Calculated properties

crystal; symmetry; theory; states at the Fermi level [per eV per atom]
In6GaSn5; Immm, No. 71; r2SCAN; 0.40
Hf6Co5Rh; C2/m, No. 12; r2SCAN; 0.47
CaYPd2Ga2; P-3m1, No. 164; r2SCAN; 0.57
Sr2Ni4ZnAs3; P-4m2, No. 115; r2SCAN; 0.55